Li2GaAlO4 (space group Pmn21) / DFT-r2SCAN / mean electron mass 0.44 m_e
CsRbFe2Se4 (space group C2) / r2SCAN+rVV10 / mean electron mass 4.70 m_e
RbVP2S7 (space group C2) / r2SCAN+rVV10 / mean electron mass 11.00 m_e
cubic CsFeO2 / r2SCAN+U / mean electron mass 9.90 m_e
C13H13FN2OS (space group P-1) / r2SCAN+rVV10 / mean electron mass 21.00 m_e
CaMn2O4 (space group Pbcm) / r2SCAN+U / mean electron mass 2.80 m_e
RaOsF6 (space group R-3m) / DFT-r2SCAN / mean electron mass 22.00 m_e
AlC3NS2Cl5 (space group P-1) / r2SCAN+rVV10 / mean electron mass 3.50 m_e
Pb2PaBr8 (space group C2/m) / r2SCAN+rVV10 / mean electron mass 34.00 m_e
Zn2HfF8 (space group C2/m) / DFT-r2SCAN / mean electron mass 0.60 m_e
Na6Be2O5 (space group P42/mnm) / DFT-r2SCAN / mean electron mass 0.45 m_e
Fe2SnBr8 (space group C2/m) / r2SCAN+U+rVV10 / mean electron mass 11.00 m_e
Sr2Mn2O5 (space group Cmmm) / r2SCAN+U / mean electron mass 1.50 m_e
C14H14MnN10 (space group P21/c) / r2SCAN+rVV10 / mean electron mass 3.10 m_e
C10H10AuCl5N2 (space group Ibam) / r2SCAN+rVV10 / mean electron mass 2.00 m_e
TaNS (space group R-3m) / r2SCAN+rVV10 / mean electron mass 0.50 m_e